DFT results

When Ag substituting for Pt in BaPt4Ge12 (Im-3) (1 in 8) is calculated with DFT-PBEsol, the ΔE_sub is 1.7 eV.
We ran HSE12s on a (001) film of Se (about 11 Å thick) and found that its electronic DOS in a window of about ±0.2 eV centered on the Fermi energy is 0.240 states/eV per atom.
We ran DFT (r2SCAN) on Bi substituting for Se (next to 1 Cu and 2 Sb) in BaCu2Sb2Se6 (P-1) (1 in 18) and found that its ΔE_sub is 1.3 eV.
When CuNb5(101) surface (P4/mmm, #123) (film thickness 12.4 Å) is calculated with DFT (LDA) (remark: doubtful: it includes the strain energy of another functional's geometry), the surface energy γ is 2.9 J m-2.
When a Ba_Cs center (5-fold site) in Cs3MnO3 (P1, #1) (1 out of 12) is calculated with DFT (r2SCAN), the ΔE_sub is -0.7 eV.
We ran DFT-PBEsol on HfPd4Pt3 (Immm, #71) and found that its E_f is -0.6 eV/atom.
We ran HISS on ilmenite-type zinc metatitanate (R-3, #148) and found that its calculated largest spacing between adjacent energy levels near the Fermi level is 5.679 eV and its calculated electronic gap between occupied and empty levels is 5.679 eV. As measured, it has a band gap of 3.1 eV.
We ran hybrid DFT (HSE06) on Rb substituting for Ba (12-fold site) in Ba3SrNb2O9 (P-3m1) (1 in 9) (remark: doubtful: it includes the strain energy of another functional's geometry) and found that its ΔE_sub is 5.5 eV.
We ran DFT-PBEsol on AgCs3F4(100) surface (Immm, #71) (film thickness 8.1 Å) and found that its surface energy γ is 0.2 J m-2.
We ran DFT (r2SCAN) on a neutral Ru-on-In antisite (14-fold site) in YRuIn3 (Pm-3m) (30-atom cell) and found that its average outward breathing displacement of the defect's nearest neighbours is -0.091 angstrom and its max. displacement of host atoms is 0.377 angstrom.
We ran vdW-DF-cx on a P_Te center in Te2V3 (I4/mmm, #139) (1 out of 10) (remark: doubtful: it includes the strain energy of another functional's geometry) and found that its ΔE_sub is -0.4 eV.
When Al4As3P (P3m1, #156) is calculated with hybrid DFT (HSE06), the E_f is -0.6 eV/atom.